DFT results

We ran r2SCAN on NaSr2AcF8 (Pmmm) and found that its distance to the convex hull is 70 meV atom⁻¹, its atomization energy per atom is 5.34 eV/atom, its density ρ is 4.84 g/cc and its ΔE_f with SOC is -4.067 eV/atom.

When MnRuRhGa (F-43m) is calculated with r2SCAN, the optical absorption per unit volume of a small spherical particle in water between 400 and 700 nm is 11 μm²/μm³ and the optical absorption per unit volume of a small spherical particle in water between 700 and 1350 nm is 4.1 μm²/μm³.

When Hf3S4 (Cmmm) is calculated with r2SCAN, the average volume per atom is 18.9 Å3/atom.

We ran r²SCAN+rVV10 on BaCrSe3 (C2221) and found that its highest spin moment in any atom-centred sphere is 2.68 Bohr magnetons and its altermagnetic stabilisation energy, min E_other − min E_AM is -33 meV per magnetic atom.

We ran r²SCAN+rVV10 on SrAg2TeSe (P3m1) and found that its average volume per atom is 26.6 Å3/atom.

We ran r2SCAN on Y3Al (Immm) and found that its principal EFG component V_zz at the Al site is 0.26 ×10²¹ V/m², its asymmetry parameter η of the Al EFG tensor is 0.62, its magnitude of e²qQ/h at the Al site is 0.937 MHz and its Al NQR frequency ν_NQR (highest line) is 0.264 MHz.

When YCuGa2 (R-3m) is calculated with r2SCAN, the optical absorption per unit volume of a small spherical particle in water between 400 and 700 nm is 17 μm²/μm³ and the optical absorption per unit volume of a small spherical particle in water between 700 and 1350 nm is 8.3 μm²/μm³.

When YMg9Cu2 (I41/amd) is calculated with r2SCAN, the principal EFG component V_zz at the Y site is -1.27 ×10²¹ V/m², the asymmetry parameter η of the Y EFG tensor is 0.00, the principal EFG component V_zz at the Cu site is 0.68 ×10²¹ V/m², the asymmetry parameter η of the Cu EFG tensor is 0.23, the magnitude of e²qQ/h at the Cu site is 3.61 MHz and the Cu NQR frequency ν_NQR (highest line) is 1.82 MHz.

We ran r2SCAN on Mg8Zn2Ga (C2/m) and found that its Zn 3d electron count per atom (filled states) is 10, its occupied Zn 3d band center relative to the Fermi level is -7.62 eV, its Ga 4s electron count per atom (filled states) is 1.7, its occupied Ga 4s band center relative to the Fermi level is -6.35 eV, its Ga 4p electron count per atom (filled states) is 3.9 and its occupied Ga 4p band center relative to the Fermi level is -2.54 eV.

We ran r2SCAN on Y4Mg3Ir2 (P2/m) and found that its unscreened intraband plasma energy is 3.23 eV, its minimum Drude plasma frequency over polarization directions is 3.03 eV, its energy of the lowest-lying plasmon is 12.70 eV, its −ε_1/ε_2 at 633 nm is 0.25, its solar-weighted absorptance of an optically thick sample is 40 % and its fraction of daylight transmitted by a 10-nm-thick film is 29 %.

We ran r²SCAN+U on KCrF6 (R-3) and found that its average spin moment m_s per Cr site including the moments it induces is 1 Bohr magnetons.

We ran r²SCAN+U on NaNpO2(CO3) (Pmn21) and found that its d_NN(C–O) is 1.27 Å, its d_NN(Np–O) is 1.82 Å and its d_NN(Na–O) is 2.35 Å.

When Li2TiCl6 (R-3) is calculated with r²SCAN+rVV10, the mean Bader effective charge Q_B of Li is 0.91 e, the mean Bader effective charge Q_B of Ti is 2.12 e and the mean Bader effective charge Q_B of Cl is -0.66 e.

When Ca2Au2Al6Si3 (I4mm) is calculated with r2SCAN, the ρλ product along the least favorable axis is 91.7 ×10⁻¹⁶ Ω m².

We ran r²SCAN shifted to the HSE06 gap on MgCdO2 (I-42d) and found that its calculated absorption onset energy minus bandgap is 0.04 eV, its direct absorption onset at α = 10 μm⁻¹ is 3.32 eV, its direct optical absorption coefficient α at λ = 589 nm is 0.00 per μm and its η_max of an ideal 0.5 μm thick solar cell (direct transitions only) is 8.7 %.

We ran r2SCAN on FePdAs (P21/m) and found that its net magnetic moment μ is 0.00 Bohr magnetons per atom.

When C15H18N2O5 (P-1) is calculated with r²SCAN+rVV10, the d_NN(H–O) is 0.98 Å, the d_NN(H–N) is 1.03 Å, the d_NN(C–H) is 1.08 Å, the d_NN(C–O) is 1.22 Å, the d_NN(C–N) is 1.33 Å and the shortest C–C distance is 1.38 Å.

We ran r2SCAN on ScHfPt2 (Cmcm) and found that its perceptual lightness L* is 77, its color coordinate a* is 2, its CIELAB b* is 12 and its C* value in CIELAB color space is 12.

When ScHfTi2N4 (P2/m) is calculated with r2SCAN, the elastic constant C11 is 516 GPa, the elastic constant C12 is 136 GPa, the elastic constant C13 is 150 GPa, the elastic constant C22 is 502 GPa, the elastic constant C23 is 153 GPa and the elastic constant C33 is 488 GPa.

When Rb2Ag2PdCl6 (C2/m) is calculated with r²SCAN+rVV10 shifted to the HSE06 gap, the direct absorption onset at α = 1 μm⁻¹ is 3.13 eV, the calculated absorption onset energy minus bandgap is 0.30 eV, the direct absorption onset at α = 10 μm⁻¹ is 4.02 eV, the direct optical absorption coefficient α at λ = 589 nm is 0.00 per μm and the η_max of an ideal 0.5 μm thick solar cell (direct transitions only) is 4.0 %.

When CaCuSiO4·H2O (P21/c) is calculated with r²SCAN+U, the principal EFG component V_zz at the Ca site is 1.33 ×10²¹ V/m², the asymmetry parameter η of the Ca EFG tensor is 0.17, the magnitude of e²qQ/h at the Ca site is 1.31 MHz, the Ca NQR frequency ν_NQR (highest line) is 0.281 MHz, the principal EFG component V_zz at the Si site is 1.57 ×10²¹ V/m² and the asymmetry parameter η of the Si EFG tensor is 0.66.

When MnCuGa (P63/mmc) is calculated with r2SCAN, the E_f is -0.19 eV/atom.

When CsPaTeO6 (Imma) is calculated with r2SCAN, the E_f is -2.40 eV/atom.

We ran r2SCAN on the 121Sb Mössbauer spectrum of Hf4C2SbTe (P-6m2) and found that its isomer shift at Sb nuclei (InSb standard) is 0.81 mm/s, its quadrupole coupling eQV_zz at the Sb site is 5.70 mm/s, its principal EFG component V_zz at the Sb site is -13.0 ×10²¹ V/m² and its asymmetry parameter η of the Sb EFG tensor is 0.00.

We ran r²SCAN+U on Ca3Co2Si4O14 (Cm) and found that its m_h* (4° from c*) is 2.6 m0, its m_h at 4° to [100] is 7.6 m0 and its hole effective mass along b is 41 m0.

When Mg3WO6 (R-3) is calculated with HSE06, the calculated minimum direct energy gap is 4.91 eV, the calculated band gap including spin-orbit coupling is 4.74 eV and the calculated direct band gap with SOC is 4.86 eV.

We ran r²SCAN+rVV10 on Sr2RhAs (Amm2) (remark: metallic, and in good metals electrons carry most of the heat) and found that its bulk-to-shear modulus ratio is 2.52, its v_l is 3.66 km s⁻¹, its shear wave velocity is 1.86 km s⁻¹, its average sound velocity is 2.09 km s⁻¹, its Debye temperature T_D is 208 K and its amorphous limit of the lattice thermal conductivity is 0.46 W m-1 K-1.

When Mo2Cr3C2 (C2/m) is calculated with r2SCAN, the magnetic moment on the molybdenum atom is -0.06 Bohr magnetons.

We ran HSE06 on YSeS (P21/c) and found that its calculated energy band gap is 0.00 eV.

When Pd4Pt4Zn (I4/mmm) is calculated with r2SCAN, the shear modulus is 62.9 GPa, the Young's modulus is 172 GPa, the Poisson's ratio ν is 0.37, the density ρ is 15.7 g/cc, the bulk modulus under hydrostatic loading is 216 GPa and the universal anisotropy index (5G_V/G_R + K_V/K_R − 6) is 0.87.

We ran r2SCAN on Ca3Ag8In (R3m) and found that its ω_p is 3.74 eV, its RMS Fermi velocity is 5.35 ×10⁵ m/s, its product of resistivity and mean free path is 21.6 ×10⁻¹⁶ Ω m², its smallest principal plasma frequency is 3.47 eV, its largest principal plasma frequency is 4.23 eV and its ρλ product along the best axis is 18.9 ×10⁻¹⁶ Ω m².

We ran r2SCAN on Y10Si6B (P-31m) and found that its E_f is -0.72 eV/atom.